According to GGA-PBE, BaPbZr2O6 in R3 has a G-modulus of 57.1 GPa and a modulus of elasticity of 146 GPa.
According to r2SCAN+rVV10, Eu₂CuZnSn₂ in P3m1 has a G-modulus of 34 GPa and a modulus of elasticity of 84 GPa.
According to r2SCAN+rVV10, RbK₃Pt₂C₄ in P3̄m1 has a G-modulus of 19 GPa and a modulus of elasticity of 50 GPa.
At the r²SCAN level, CrReRuP in I4̄ shows a G-modulus of 97.8 GPa and a modulus of elasticity of 257 GPa.
At the r2SCAN+rVV10 level, Li₂MgBr₄ in Cmmm shows a G-modulus of 16 GPa and a modulus of elasticity of 40 GPa.
According to r²SCAN, Cs₂Sc₂Sn₃O₁₀ in C2/m has a G-modulus of 45 GPa and a modulus of elasticity of 119 GPa.
At the r2SCAN+rVV10 level, LiSmB4O8 in P21212 shows a G-modulus of 43 GPa and a modulus of elasticity of 108 GPa.
At the r²SCAN level, HgNpO₄ in Cmmm shows a G-modulus of 26 GPa and a modulus of elasticity of 70 GPa.
According to r²SCAN, CsOs₂P₂ in I4/mmm (spin-unpolarized) has a G-modulus of 33 GPa and a modulus of elasticity of 84 GPa.
According to r²SCAN, GdHfRu₆B₄ in Pmmm has a G-modulus of 109 GPa and a modulus of elasticity of 285 GPa.
According to r²SCAN, YOsAl in Pnma (no spin) has a G-modulus of 40 GPa and a modulus of elasticity of 108 GPa.
At the GGA-PBE level, Ca₃Tm₂S₅ in R3̄m shows a G-modulus of 48 GPa and a modulus of elasticity of 118 GPa.
According to GGA-PBE, LaMgB₈ in Pmmm has a G-modulus of 109 GPa and a modulus of elasticity of 266 GPa.
According to GGA-PBE, Y₃Pt₄Al₄ in Immm has a G-modulus of 30.9 GPa and a modulus of elasticity of 85 GPa.
At the r²SCAN level, Zr₂MoB₂ in P4/mbm shows a G-modulus of 128 GPa and a modulus of elasticity of 316 GPa.
According to r²SCAN, BaPb₂F₆ in I4/mmm has a G-modulus of 25 GPa and a modulus of elasticity of 66 GPa.
At the r²SCAN level, dicobalt boride in P6₂22 shows a G-modulus of 101.7 GPa and a modulus of elasticity of 273 GPa.
According to r2SCAN+rVV10, cesium zirconate in Cmcm has a G-modulus of 22 GPa and a modulus of elasticity of 58 GPa.
At the GGA-PBE level, Gadox (GOS) shows a G-modulus of 59.3 GPa and a modulus of elasticity of 151 GPa.
At the r²SCAN level, ScNbSb in I4/mmm shows a G-modulus of 50 GPa and a modulus of elasticity of 131 GPa.
According to GGA-PBE, Ho₃Au₄ in R3̄ has a G-modulus of 28.8 GPa and a modulus of elasticity of 78 GPa.
According to r²SCAN, CaTa₂S₄ in Pnnm has a G-modulus of 58 GPa and a modulus of elasticity of 144 GPa.
At the r²SCAN level, TaVCo in Cmcm shows a G-modulus of 98 GPa and a modulus of elasticity of 257 GPa.
According to r²SCAN, BaCdTl in P6₃/mmc has a G-modulus of 19 GPa and a modulus of elasticity of 46 GPa.
At the GGA-PBE level, CrV₄N₅ in Amm2 shows a G-modulus of 266.7 GPa and a modulus of elasticity of 633 GPa.
At the r2SCAN+rVV10 level, sulphur dioxide in Aea2 shows a G-modulus of 6 GPa and a modulus of elasticity of 16 GPa.
According to r²SCAN, Mn₂Ge₃ in P3̄m1 has a G-modulus of 18.7 GPa and a modulus of elasticity of 51.2 GPa.
At the r²SCAN level, LaCl in R-3m shows a G-modulus of 10 GPa and a modulus of elasticity of 24 GPa.
According to r²SCAN, barium metatantalate in P3̄1m has a G-modulus of 39 GPa and a modulus of elasticity of 103 GPa.
According to r2SCAN+rVV10, RbAs in P212121 has a G-modulus of 8 GPa and a modulus of elasticity of 22 GPa.
At the r²SCAN level, W₂Mo₂B₃ in Imm2 shows a G-modulus of 200.9 GPa and a modulus of elasticity of 499 GPa.
According to r²SCAN, LuNi in Cmcm has a G-modulus of 29 GPa and a modulus of elasticity of 79 GPa.